Computed values

Formula  Symmetry  Case  Theory  Remark  Result
the aqueous equilibrium [MoOF(OH)3(H2O)]⁻ ⇌ [MoOF(OH)4]²⁻ + H⁺  -  -  r2SCAN-D4/SMD//B3LYP-D4 with no outer waters and a literature proton hydration energy  the same calculation in ωB97M-V/SMD missed its lab check; the method's mean absolute error on like measurements is 4.0 log units  pKa at 25 °C 16.2
amorphous Ga-Zn oxide (Ga:Zn = 1:1)  -  O atom (bonded to 1 Ga and 2 Zn at 1.81 to 1.93 Å), defect-free, quenched sample 3  r2SCAN with semicore states  such values missed their lab check; a learned potential made the glass; the sign means little, as η is near 1  quadrupole coupling C_Q of ¹⁷O 4.77 MHz
wurtzite AlN with Zn on 16.7% of the cation sites and Zr on 16.7% of the cation sites  -  (0001) film at +2% biaxial strain, one quasi-random Al32Zn8Zr8N48 cell, uniform polarization reversal through the layered hexagonal structure  r2SCAN+rVV10  -  mean travel of the anions relative to the cations 1.028 Å; effective charge of an anion over its travel -3.03 e
hydroxylated monoclinic HfO2(-111), with 2.3 terminal OH and 2.3 bridging OH per nm²  -  band of the O-H stretch of hydrogen-bonded OH bonded to two Hf (2 modes per cell) at the reacting site before the step O-H* + ZrCl4 → O-ZrCl3* + HCl, 1.3 nm² cell  r2SCAN+rVV10  such values missed their lab check in r2SCAN+rVV10  harmonic wavenumber (intensity-weighted mean) 3113 cm-1; harmonic wavenumber with D in place of H 2271 cm-1
α-Al2O3  R-3c  Hf on Al's site next to interstitial O, charge +2, spin 1/2, about C1 symmetry, nucleus: Hf with 7 O at 1.98 to 2.45 Å, part of the defect, 2.45 Å from the atom with the most spin  DD-PBE0 on HSE06 geometries  the isotropic part lacks core polarization  isotropic ¹⁷⁷Hf hyperfine coupling a -3.67 MHz; axial ¹⁷⁷Hf hyperfine coupling b (A∥ = a + 2b) -0.31 MHz
non-crystalline Si₂N₂O with functional groups at areal densities of 1.7 nm⁻² (NH₂), 3.4 nm⁻² (OH) and 3.4 nm⁻² (NH)  -  etch step (*NH)2(*O)Si(OH) + HCl(g) → (*NH)2SiCl(OH) + *OH (HCl breaking the Si-O back bond), Si site with initial bond lengths Si-O 1.62, 1.66 Å and Si-N 1.70, 1.73 Å, breaking the 1.66 Å bond, 1.18 nm² cell  HSE06-D3(BJ)//r2SCAN+rVV10  one patch of a glass that a learned potential made; one site of one small amorphous model; the surface is metastable, as it has a lower form  calculated gap of the thin slab with its surface states (before the step) 5.19 eV; highest occupied level of the slab (before the step, relative to vacuum) -6.25 eV; lowest unoccupied level of the slab (before the step, relative to vacuum) -1.06 eV
zincblende ZnSe  -  V_Se, 1E20 defects/cc, defect charge +2, free-carrier scattering off  HSE06 (partly with r2SCAN force constants) + T-matrix and Boltzmann transport  the same calculation in r2SCAN missed its lab check on dopants that give free carriers; the defect's scattering is probably a little low; a lower structure may have been missed; this charge state may not be the stable one  lattice thermal conductivity at 200 K 12.0 W/(m K); lattice thermal conductivity at 400 K 7.29 W/(m K); lattice thermal conductivity at 600 K 5.20 W/(m K)
low-cristobalite SiO₂(101) (single-silanol coverage: 4.9 nm⁻²)  -  band of the rock of CH3 bonded to Si (the highest in wavenumber of 3 such; 3 modes per cell) at the reacting site before the step O-SiMe3* + BCl3 → O-BCl2* + SiMe3Cl (earlier: SiMe3(NMe2) binds at O-H and loses NMe2 as HNMe2), supercell cross-section 1.6 nm²  GGA-PBEsol  such values missed their lab check in r2SCAN+rVV10  harmonic wavenumber (intensity-weighted mean) 831 cm-1
SiH(CH3)3 adsorbed on Ir(111) precovered with 7.8 Cl per nm²  -  1.03 nm² cell  RPBE//rev-vdW-DF2  the same calculation in rev-vdW-DF2 missed its lab check on clean surfaces; it may split as it lands; the search may have missed a lower arrangement of the layer  change in adsorption energy from the clean surface (positive if weaker) -0.16 eV
gaseous HSCH2CH2SH  -  name: 1,2-ethanedithiol  binary-encounter-Bethe (BEB) theory on G0W0 levels//ωB97X-D3(BJ)  not checked against measurements  total electron-impact ionization cross section at 10 eV 0.167 Å²; total electron-impact ionization cross section at 12 eV 0.941 Å²; total electron-impact ionization cross section at 15 eV 2.73 Å²; total electron-impact ionization cross section at 20 eV 6.02 Å²; total electron-impact ionization cross section at 30 eV 10.5 Å²; total electron-impact ionization cross section at 50 eV 13.8 Å²
the gas-phase dissociation SbH(iPr)2 → SbH(iPr) + iPr  -  -  PBE0-D3(BJ)//ωB97X-D3(BJ)  not checked against measurements  bond dissociation energy at 0 K 2.09 eV
H diffusion along the Σ11 (113)[1-10] symmetric tilt grain boundary in bcc Mo  -  -  r²SCAN  this method missed its lab check  migration barrier of the interstitial H (along [1-10]) 0.31 eV; migration barrier of the interstitial H (along [33-2]) 1.16 eV
homogeneous gas-phase protolytic reaction between B(CH₃)₂(OH) and H₂O producing B(CH₃)(OH)₂ and CH₄  -  -  transition-state theory with Eckart tunneling on PW6B95-D3(BJ)//ωB97X-D3(BJ)  the same calculation in ωB97M-V missed its lab check on rates  log10 of the rate constant in cm³ molecule⁻¹ s⁻¹ (100 °C, high-pressure limit) -30.8; log10 of the rate constant in cm³ molecule⁻¹ s⁻¹ (200 °C, high-pressure limit) -27.3; log10 of the rate constant in cm³ molecule⁻¹ s⁻¹ (300 °C, high-pressure limit) -24.9; log10 of the rate constant in cm³ molecule⁻¹ s⁻¹ (400 °C, high-pressure limit) -23.1
β-Ga₂O₃  -  C at an interstitial site (Cᵢ), charge +1, spin 1/2, about C1 symmetry, nucleus: O with 1 C at 1.34 Å and 2 Ga at 1.93 to 2.05 Å, 1.34 Å from the atom with the most spin  HSE  this charge is never the stable one; the sign means little, as η is near 1  quadrupole coupling eQVzz/h of ¹⁷O 7.33 MHz; field-gradient asymmetry η 0.94
MoN  Pnma  Cl trapped at a vacancy of Mo, Cl next to 5 Mo and 6 N, host N displaced off the lattice sites  r²SCAN  rough, from a coarse k-mesh  relaxation volume 12.5 Å³
the gas-phase ligand exchange W(CH3)6 + SiH3N(CH3)2 → W(N(CH3)2)(CH3)5 + SiH3CH3  -  -  PBE0-D3(BJ)//ωB97X-D3(BJ)  not checked against measurements  activation enthalpy at 298 K (from separated reactants, singlet path) 144.2 kJ/mol
m-ZrO₂  -  C–Si defect pair (C_{O}–Si_{Zr}), charge +3, spin 1/2, on the O site with 3 Zr at a mean 2.09 Å, about C1 symmetry, nucleus: Zr with 7 O at 2.03 to 2.35 Å, 3.37 Å from the atom with the most spin  HSE  the isotropic part is numerically unsure by about 3 MHz; the isotropic part lacks core polarization  isotropic ⁹¹Zr hyperfine coupling a -5.68 MHz
the gas-phase ligand exchange SiHCl(CH2CH3)2 + Zn(C2H5)2 → SiH(CH2CH3)3 + Zn(C2H5)Cl  -  -  PW6B95-D3(BJ)//ωB97X-D3(BJ)  not checked against measurements  activation enthalpy at 298 K (from separated reactants, singlet path) 90.0 kJ/mol
clean (111) surface of gold  -  Cl atom (in Cl4Mo; bonded to Mo; Cl-Mo 2.25 Å) of the adsorbed product of the step MoCl5 → MoCl4* + Cl*, θ = 0.86 nm⁻²  r2SCAN on r2SCAN+rVV10 geometries  the real surface's full reconstruction is left out; the product may have lower forms  Bader charge of Cl (ground state) -0.46 e; Bader charge of Cl (with the core hole, counting its charge) 0.04 e; adsorbate's gain of Bader electrons with the core hole (which overstates the charge transfer) 0.84
amorphous InGaZnO_x (In/Ga/Zn molar ratio 10/1/1)  -  hydroxyl's H at an O vacancy holding two H (charge +2)  LAK on r2SCAN geometries  such values missed their lab check, which had only other elements; a learned potential made the glass; some sites include a lasting rearrangement of the glass  size of the quadrupole coupling C_Q of ²H (mean over 7 sites) 0.249 MHz; size of the quadrupole coupling C_Q of ²H (lowest of 7 sites) 0.121 MHz; size of the quadrupole coupling C_Q of ²H (highest of 7 sites) 0.301 MHz; scatter (1σ) of the size of the quadrupole coupling C_Q of ²H (over 7 sites) 0.066 MHz
*NH₂NH → *NHNH + *H over Pt(111)  -  -  harmonic transition-state theory on rev-vdW-DF2  this method missed its lab check on barriers  log10 of the forward rate constant in s⁻¹ (200 °C) 5.1; log10 of the forward rate constant in s⁻¹ (300 °C) 6.6; log10 of the forward rate constant in s⁻¹ (400 °C) 7.6; log10 of the backward rate constant in s⁻¹ (300 °C, per site at unit coverages) 7.6
(110) face of bare niobium  -  ordered monolayer of the phosphonic acid C18H39O3P (R-PO(OH)2 → RPO3H* + ½ H2, R = octadecyl), surface density 4.34 molecules per nm², 1 in each cell  optB88-vdW on rev-vdW-DF2 geometries  not checked against measurements  reaction energy per molecule (from the uncoated surface and the gas, negative if favourable) -5.21 eV
(0001) surface of β-Si₃N₄ covered by 6.0 NH₂ and 6.0 NH per nm²  -  reaction N-H* + Sb(OEt)3 → N-Sb(OEt)2* + EtOH (first ligand exchange), periodic surface cell, 1.50 nm²  ωB97M-V//r2SCAN+rVV10 with a CCSD(T) cluster correction  r2SCAN+rVV10 missed its lab check on barriers  activation barrier (from the adsorbed state) 0.96 eV; transition-state energy (relative to the separated reactants) -0.09 eV; reverse barrier (from the adsorbed products) 0.87 eV; overall barrier (largest rise from any state to a later one, desorption included) 0.96 eV
reaction TiCl(a) → Ti(a) + Cl(a) on Ti₅Si₃(0001) with a mixed Si/Ti termination  -  -  rev-vdW-DF2  -  Ti-Cl distance in the transition state (breaking bond) 2.94 Å; magnitude of the transition state's imaginary frequency (rigid slab) 96 cm-1; net Bader charge on the adsorbate in the transition state 0.22 e; zero-point correction to the forward barrier -0.01 eV
amorphous InGaZnO_x (In/Ga/Zn molar ratio 2/1/2)  -  In atom (bonded to 5 O; 3.96 Å from the defect) at an O vacancy (charge 0; the missing O was bonded to 1 Ga and 3 Zn; nearest metals Zn at 1.2 Å, Ga at 1.9 Å, Zn at 2.3 Å, Zn at 2.6 Å and Zn at 3.6 Å)  r²SCAN  not checked against measurements; a learned potential made the glass; with the core hole its sign may differ  initial-state In 1s binding-energy shift (relative to its element's mean in the defect-free film) 0.27 eV; initial-state In 1s binding-energy shift (relative to the same atom without the defect) 0.17 eV
gaseous Hf(allyl)(NMe2)3  -  name: (allyl)tris(dimethylamido)hafnium  ωB97X-D3(BJ)  -  shortest Hf-C distance (center to ligand) 2.324 Å; longest Hf-C distance (center to ligand) 2.697 Å; shortest Hf-N distance (center to ligand) 2.030 Å; longest Hf-N distance (center to ligand) 2.058 Å; smallest N-Hf-N angle 102 degrees; largest N-Hf-N angle 110 degrees
Cl-covered Ge(001)-2×1  -  reaction SiH2Cl2(g) + Cl* → H* + SiHCl3(g) (exchange with a surface group; the two bonds swap partners) at a surface Sn atom next to Ge, 2.56 nm² cell  RPBE//r2SCAN+rVV10  not checked against measurements  adsorption energy before reaction (negative if bound) 0.41 eV; reaction energy (from the separated reactants to the separated products) -0.19 eV; reaction energy (from the separated reactants to the adsorbed products, before desorption) 0.03 eV; desorption energy of the gaseous product -0.21 eV
(110) face of zinc-blende ZnS covered with one H₂S per outermost zinc atom, with one in three molecules dissociated into SH and H  -  band of the bend of SH bonded to three Zn (the lower in wavenumber of 2 such; one mode per cell) at the reacting site after the step S-H* + HfCl4 → S-HfCl3* + HCl, supercell cross-section 1.2 nm²  GGA-PBEsol  not checked against measurements; the product may have lower forms; less sure, as it couples to atoms that were held; rough, from few k-points  infrared intensity (per cell, summed over both in-plane directions) 130 km/mol
Ge-Si bond oxidation in an aqueous medium with H₂O₂ as the oxidizing agent (SiGe represented by a Ge(OH)F₂-SiH₃ cluster)  -  3 more waters included explicitly, 1 mol dm⁻³ etchant, oxidation proceeds stepwise  ωB97M-V/SMD//B3LYP-D4  this method missed its lab check  Gibbs energy of the fourth intermediate relative to the separated reactants (with the bond broken and nothing in its place, 25 °C) -52.8 kJ/mol; Gibbs energy of the product complex relative to the separated reactants (25 °C) -428.1 kJ/mol
aqueous [NiF(H2O)5]²⁺  -  octahedral, doublet  B3LYP-D4/C-PCM with no outer waters  -  O-H bond length of the most positive H 0.978 Å; zero-point energy 341.7 kJ/mol; coordination number of Ni 6
tetragonal rutile SnO₂  -  In–In defect pair (In_{Sn}–In_{Sn}), charge -1, spin 1/2, about Cs symmetry, nucleus: Sn with 6 O at 2.01 to 2.12 Å, 2.12 Å from the atom with the most spin  HSE  the isotropic part lacks core polarization  isotropic ¹¹⁹Sn hyperfine coupling a 141 MHz; axial ¹¹⁹Sn hyperfine coupling b (A∥ = a + 2b) 6.34 MHz
amorphous oxide of Ga and Zn in the atomic ratio 2:1  -  Ga atom (bonded to 4 O; 3.06 Å from the defect) at an O vacancy holding one H (charge +1; as H on metal; the missing O was bonded to 2 Ga and 1 Zn; nearest metals Ga at 1.6 Å, Zn at 2.4 Å, Ga at 2.4 Å, Ga at 3.1 Å and Ga at 3.1 Å)  HSE06 on r2SCAN geometries  such values missed their lab check; a learned potential made the glass  quadrupole coupling C_Q of ⁷¹Ga 10.1 MHz